Computed values

HSE06 run on P_Se–V_Se complex with the vacancy across the layer in free-standing monolayer 2H-WSe2 (remark: not checked against measurements) finished: binding energy (positive if they attract) (between neutral defects) = 0.20 eV